formula & system & functional & remark & core-level Cl 2p3/2 binding energy (from the vacuum level of the adsorbate-free surface, calibrated to one measured line) [eV] \\
\hline
wurtzite ZnO(10$\bar{1}$0) fluorinated to 11.9 F/nm² & Cl atom (in AlCl2; bonded to Al; Cl-Al 2.08 Å) of reacted AlCl3 (split into AlCl2 (on F and O) and Cl (on Zn)), adsorption density 0.75 nm⁻² & r2SCAN ΔSCF on r2SCAN+rVV10 geometries & its lab check passed, but had no case like this; the surface is metastable, as it has a lower form; other products may be lower & 205.13 \\
clean monoclinic HfO$_2$($\bar{1}$11) surface & Cl atom (in Cl2Si; bonded to Si, and to Hf of the surface) of the adsorbed product of the step SiCl3* → SiCl2* + Cl* (earlier: Si2Cl6 dissociates at its bond to SiCl3; SiCl3 = trichlorosilyl), adsorption density 0.76 nm⁻² & r2SCAN ΔSCF on r2SCAN+rVV10 geometries & its lab check passed, but had no case like this; the product may have lower forms & 205.46 \\